First-principles data

With r2SCAN+D4, we obtain for Ag3Li (Pm-3m) (remark: doubtful: the cell and its end members may not have kept one structure) an energy of mixing from Li and Ag in the Fm-3m structure of -96.53 meV/atom.
With DFT (PBE), we obtain for AgLi (P4/mmm) (remark: doubtful: the cell and its end members may not have kept one structure) an energy of mixing from Li and Ag in the Fm-3m structure of -226.5 meV/atom.